Relaxed structures from a DFT study of these cases:
- the reaction C3H7O* → C3H7* + O* at a full inhibitor layer of isopropanol (bound by iPrOH → C3H7O* + ½ H2; 4.0 per nm²) on bare W(110)
- the reaction C3H7O* → C3H6O + H* at a full inhibitor layer of isopropanol (bound by iPrOH → C3H7O* + ½ H2; 4.0 per nm²) on bare W(110)
- the reaction C3H7O* → C3H6 + OH* at a full inhibitor layer of isopropanol (bound by iPrOH → C3H7O* + ½ H2; 4.0 per nm²) on bare W(110)

They can include metastable forms and reference structures, such as a clean host or a free molecule. Learned potentials proposed many of the starting structures, and made any amorphous part.

A slab (C18H42O6W84), relaxed in r2SCAN+rVV10 with the first 42 atoms held:
150
Lattice="12.9382 0 0 -5.9863 11.47 0 0 0 27.5" pbc="T T F"
W 3.862 0.273 6
W 11.586 0.819 6
W 6.373 1.365 6
W 1.159 1.912 6
W 8.883 2.458 6
W 3.669 3.004 6
W -1.545 3.55 6
W 6.179 4.096 6
W 0.965 4.643 6
W 8.69 5.189 6
W 3.476 5.735 6
W -1.738 6.281 6
W 5.986 6.827 6
W 0.772 7.374 6
W 8.497 7.92 6
W 3.283 8.466 6
W -1.931 9.012 6
W 5.793 9.558 6
W 0.579 10.104 6
W -4.635 10.651 6
W 3.09 11.197 6
W 0 0 8.235
W 7.724 0.546 8.235
W 2.51 1.092 8.235
W 10.235 1.639 8.235
W 5.021 2.185 8.235
W -0.193 2.731 8.235
W 7.531 3.277 8.235
W 2.317 3.823 8.235
W 10.042 4.37 8.235
W 4.828 4.916 8.235
W -0.386 5.462 8.235
W 7.338 6.008 8.235
W 2.124 6.554 8.235
W -3.09 7.101 8.235
W 4.635 7.647 8.235
W -0.579 8.193 8.235
W 7.145 8.739 8.235
W 1.931 9.285 8.235
W -3.283 9.832 8.235
W 4.441 10.378 8.235
W -0.772 10.924 8.235
W 5.982 6.819 10.45
W 0.781 7.375 10.449
W 3.873 0.278 10.464
W 11.581 0.822 10.461
W 6.366 1.362 10.507
W 1.157 1.895 10.463
W 8.879 2.474 10.492
W 3.668 2.992 10.488
W -1.551 3.55 10.482
W 6.17 4.084 10.487
W 0.963 4.635 10.462
W 8.688 5.173 10.467
W 3.482 5.743 10.454
W -1.74 6.272 10.489
W 8.498 7.916 10.463
W 3.284 8.465 10.485
W -1.924 9.017 10.496
W 5.789 9.558 10.477
W 0.572 10.09 10.485
W -4.636 10.658 10.491
W 3.081 11.191 10.467
W 7.7 0.494 12.614
W 10.169 1.536 12.621
W -0.258 2.784 12.63
W 2.299 3.812 12.585
W -0.362 5.54 12.642
W 7.318 6.021 12.568
W 2.108 6.476 12.596
W -3.147 7.078 12.64
W 7.158 8.695 12.647
W 2.009 9.224 12.644
W -3.273 9.88 12.569
W 4.521 10.417 12.642
W 12.923 0.023 12.682
W 2.483 1.136 12.714
W 4.949 2.067 12.68
W 4.842 4.936 12.661
W 4.683 7.589 12.671
W -0.561 8.17 12.679
W -0.733 10.91 12.737
W 7.566 3.29 12.75
W 9.973 4.385 12.784
O -1.152 4.147 13.865
O 5.597 3.494 14.109
O -4.161 8.71 14.112
O 3.786 9.05 14.084
O 1.202 0.544 14.371
O -0.752 9.395 14.365
H 9.862 1.449 14.713
C 9.163 3.577 14.731
H 8.071 3.285 14.802
H 0.263 2.279 14.988
H 1.159 9.216 15.078
C 9.917 2.393 15.316
H 7.613 9.868 15.309
C 0.782 1.408 15.442
H 8.709 5.599 15.405
H 2.654 2.431 15.5
H 10.959 2.652 15.487
C 5.199 3.609 15.517
H 4.124 3.817 15.469
H 5.856 5.654 15.518
H 3.979 6.847 15.545
H 0.034 7.096 15.522
C 4.135 8.996 15.507
H 5.232 8.985 15.508
C -4.531 9.135 15.471
C 0.13 9.251 15.492
H -2.984 10.622 15.535
H 11.961 0.217 15.728
H 4.922 1.493 15.709
C 9.334 4.758 15.693
H -2.564 5.096 15.697
H 7.133 7.413 15.671
H 3.997 11.127 15.699
H 0.38 11.34 15.844
H 2.512 7.685 16.048
C 3.601 7.711 16.096
C -3.351 9.786 16.133
C 1.977 1.936 16.199
H 6.52 2.07 16.214
C 5.451 2.301 16.215
C 5.906 4.774 16.164
C -0.131 7.936 16.204
H -2.55 9.061 16.244
C 3.639 10.235 16.209
H 2.552 10.273 16.229
C -0.194 0.673 16.336
H 9.483 2.059 16.271
C 7.87 7.965 16.259
H 6.951 4.544 16.364
C 0.031 10.463 16.39
H 8.672 7.289 16.558
H -1.152 7.871 16.581
H 2.516 1.126 16.695
H 9.083 4.465 16.725
H -0.996 10.637 16.711
H -5.674 11.363 16.909
H -0.657 1.367 17.041
H 1.656 2.66 16.952
H 5.419 5.012 17.113
H 3.91 7.628 17.141
H 0.546 7.836 17.055
H -3.633 10.151 17.124
H 7.382 8.337 17.164
H 4.01 10.247 17.237
H 5.108 2.359 17.251
H 0.649 10.332 17.281

A slab (C15H36O5W84), relaxed in r2SCAN+rVV10 with the first 42 atoms held:
140
Lattice="12.9382 0 0 -5.9863 11.47 0 0 0 27.5" pbc="T T F"
W 3.862 0.273 6
W 11.586 0.819 6
W 6.373 1.365 6
W 1.159 1.912 6
W 8.883 2.458 6
W 3.669 3.004 6
W -1.545 3.55 6
W 6.179 4.096 6
W 0.965 4.643 6
W 8.69 5.189 6
W 3.476 5.735 6
W -1.738 6.281 6
W 5.986 6.827 6
W 0.772 7.374 6
W 8.497 7.92 6
W 3.283 8.466 6
W -1.931 9.012 6
W 5.793 9.558 6
W 0.579 10.104 6
W -4.635 10.651 6
W 3.09 11.197 6
W 0 0 8.235
W 7.724 0.546 8.235
W 2.51 1.092 8.235
W 10.235 1.639 8.235
W 5.021 2.185 8.235
W -0.193 2.731 8.235
W 7.531 3.277 8.235
W 2.317 3.823 8.235
W 10.042 4.37 8.235
W 4.828 4.916 8.235
W -0.386 5.462 8.235
W 7.338 6.008 8.235
W 2.124 6.554 8.235
W -3.09 7.101 8.235
W 4.635 7.647 8.235
W -0.579 8.193 8.235
W 7.145 8.739 8.235
W 1.931 9.285 8.235
W -3.283 9.832 8.235
W 4.441 10.378 8.235
W -0.772 10.924 8.235
W 11.585 0.826 10.436
W 3.864 0.274 10.463
W 6.381 1.367 10.478
W 1.152 1.914 10.475
W 8.897 2.474 10.462
W 3.681 3.012 10.476
W -1.546 3.568 10.495
W 6.184 4.094 10.486
W 0.967 4.649 10.482
W 8.687 5.177 10.466
W 3.478 5.739 10.466
W -1.731 6.281 10.497
W 5.977 6.813 10.458
W 0.77 7.365 10.469
W 8.5 7.924 10.473
W 3.276 8.467 10.488
W -1.911 9.021 10.475
W 5.792 9.556 10.484
W 0.57 10.099 10.48
W -4.629 10.646 10.489
W 3.087 11.194 10.474
W 7.73 0.542 12.605
W 2.565 1.168 12.61
W 10.243 1.618 12.604
W 4.994 2.129 12.648
W -0.165 2.621 12.597
W 7.372 6.075 12.613
W 2.077 6.514 12.618
W -3.123 7.129 12.576
W 7.122 8.682 12.636
W 1.963 9.246 12.647
W 4.478 10.444 12.637
W 7.558 3.324 12.677
W 2.304 3.841 12.666
W 10.011 4.324 12.731
W 4.824 4.964 12.678
W -0.411 5.551 12.733
W 4.643 7.604 12.672
W -0.593 8.201 12.707
W -3.306 9.881 12.669
W -0.746 10.969 12.674
W 6.945 11.468 12.674
H 0.688 3.95 13.695
O 5.804 3.483 14.062
O 3.722 9.092 14.074
O -5.04 10.038 14.075
O -1.665 4.815 14.311
O -1.049 9.624 14.293
H 0.651 10.074 15.332
C 5.7 3.382 15.526
H -1.989 6.465 15.474
C 3.957 9.027 15.517
C -5.158 10.039 15.533
H 6.817 1.536 15.556
C -1.832 5.384 15.618
H 3.252 6.994 15.591
H 5.012 8.736 15.603
C -0.395 9.823 15.571
H 2.24 0.188 15.705
H 4.841 0.374 15.65
H 0.551 0.702 15.664
H 4.726 2.91 15.703
H 9.003 4.965 15.673
H 4.9 5.375 15.691
H 8.213 7.937 15.712
H -3.304 8.986 15.746
H 6.715 9.876 15.726
H 4.385 11.139 15.673
H 7.789 2.985 15.837
H -0.044 7.716 15.793
H 6.659 5.279 15.871
H 0.311 5.521 15.867
C 6.825 2.515 16.04
H 2.032 8.208 15.987
H 2.703 10.713 16
C -4.755 11.405 16.042
C 5.716 4.777 16.105
C 3.082 7.946 16.101
C -4.341 8.892 16.079
C 3.737 10.389 16.136
C 9.891 4.777 16.282
C -1.037 10.979 16.309
H 10.018 3.697 16.388
C -0.559 5.131 16.401
C -0.448 8.545 16.375
H -0.418 4.055 16.534
H -1.475 8.307 16.658
H -2.023 10.698 16.681
H 6.72 2.377 17.119
H -4.777 11.42 17.134
H 5.602 4.727 17.191
H 3.302 7.82 17.164
H -4.366 8.896 17.171
H 3.953 10.34 17.206
H -0.417 11.261 17.164
H 9.742 5.216 17.271
H 0.14 8.653 17.29
H -0.612 5.605 17.384

A slab (C15H36O6W84), relaxed in r2SCAN+rVV10 with the first 42 atoms held:
141
Lattice="12.9382 0 0 -5.9863 11.47 0 0 0 27.5" pbc="T T F"
W 3.862 0.273 6
W 11.586 0.819 6
W 6.373 1.365 6
W 1.159 1.912 6
W 8.883 2.458 6
W 3.669 3.004 6
W -1.545 3.55 6
W 6.179 4.096 6
W 0.965 4.643 6
W 8.69 5.189 6
W 3.476 5.735 6
W -1.738 6.281 6
W 5.986 6.827 6
W 0.772 7.374 6
W 8.497 7.92 6
W 3.283 8.466 6
W -1.931 9.012 6
W 5.793 9.558 6
W 0.579 10.104 6
W -4.635 10.651 6
W 3.09 11.197 6
W 0 0 8.235
W 7.724 0.546 8.235
W 2.51 1.092 8.235
W 10.235 1.639 8.235
W 5.021 2.185 8.235
W -0.193 2.731 8.235
W 7.531 3.277 8.235
W 2.317 3.823 8.235
W 10.042 4.37 8.235
W 4.828 4.916 8.235
W -0.386 5.462 8.235
W 7.338 6.008 8.235
W 2.124 6.554 8.235
W -3.09 7.101 8.235
W 4.635 7.647 8.235
W -0.579 8.193 8.235
W 7.145 8.739 8.235
W 1.931 9.285 8.235
W -3.283 9.832 8.235
W 4.441 10.378 8.235
W -0.772 10.924 8.235
W 3.85 0.254 10.472
W 11.586 0.818 10.46
W 6.375 1.37 10.469
W 1.159 1.896 10.464
W 8.89 2.462 10.466
W 3.673 3.012 10.471
W -1.54 3.548 10.488
W 6.177 4.092 10.484
W 0.956 4.633 10.477
W 8.688 5.172 10.457
W 3.474 5.742 10.468
W -1.735 6.275 10.484
W 5.971 6.816 10.455
W 0.771 7.369 10.463
W 8.503 7.928 10.487
W 3.276 8.468 10.487
W -1.931 8.998 10.495
W 5.786 9.555 10.48
W 0.565 10.093 10.463
W -4.64 10.64 10.503
W 3.085 11.186 10.473
W 7.722 0.516 12.605
W 2.538 1.159 12.619
W 10.177 1.564 12.614
W 4.973 2.1 12.642
W 2.291 3.808 12.616
W 7.326 5.984 12.588
W 2.083 6.472 12.62
W -3.163 7.065 12.649
W 7.135 8.638 12.644
W 1.952 9.228 12.648
W -0.738 10.966 12.618
W -0.248 2.723 12.653
W 7.555 3.289 12.69
W 9.972 4.359 12.687
W 4.818 4.938 12.69
W -0.381 5.546 12.663
W 4.654 7.586 12.682
W -0.59 8.179 12.684
W 4.513 10.424 12.656
W 6.913 11.465 12.669
W -3.255 9.85 12.784
O 5.765 3.425 14.078
O -1.187 4.139 14.061
O -4.141 8.484 14.133
O 3.66 9.076 14.061
O -4.287 11.341 14.102
O -1.346 9.659 14.202
H 1.786 0.111 15.032
H 0.25 10.254 15.304
H 4.396 0.464 15.492
H 10.167 2.641 15.547
C 5.617 3.305 15.53
C -1.221 4.141 15.525
C 3.741 9.063 15.521
C -0.779 9.94 15.525
H 6.759 1.475 15.575
H -2.778 6.821 15.618
H 3.186 6.982 15.599
C -4.177 8.446 15.593
H 11.807 1.999 15.733
H 4.644 2.819 15.675
H 4.793 5.288 15.683
H 0.55 5.367 15.681
H 8.47 6.322 15.714
H 4.793 8.865 15.734
H 7.04 9.759 15.673
H 4.006 11.199 15.666
H 0.857 3.63 15.764
H -1.899 4.96 15.782
H -0.385 7.839 15.787
H 6.677 8.031 15.766
H 1.835 8.108 15.77
H 2.329 10.669 15.802
H 7.699 2.938 15.906
H -3.45 9.194 15.919
C 11.144 2.826 16.004
H 6.54 5.2 15.952
C 9.189 7.073 16.05
C 2.879 7.936 16.039
C 6.736 2.448 16.075
C 0.162 4.42 16.066
C 5.591 4.691 16.132
C 7.38 8.805 16.085
C 3.358 10.418 16.071
C -1.508 11.092 16.186
C -0.736 8.69 16.378
H -2.508 10.801 16.521
H -1.709 8.445 16.799
H 6.599 2.297 17.149
H 11.026 2.847 17.091
H 9.262 7.038 17.141
H 2.961 7.868 17.127
H -0.949 11.418 17.066
H 0.124 4.464 17.157
H 5.422 4.624 17.21
H -0.041 8.847 17.206
H 7.375 8.86 17.177
H 3.447 10.406 17.161
